Calculations on a surface O atom (bonded to 2 Si, and to Al of the adsorbate; 1.5 Å below the adsorbate-free surface's top heavy atom) beside intact adsorbed AlCl3 on SiO₂ (amorphous, Si-CH₃ coverage 4.1 nm⁻²) (adsorbate coverage of 0.69 per nm²) with r²SCAN+rVV10 (remark: one small patch, and a learned potential made the glass) yield a shortest bond length O-Si of 1.66 Å, a longest bond length O-Si of 1.70 Å and a bond length O-Al (to the adsorbate) of 1.93 Å.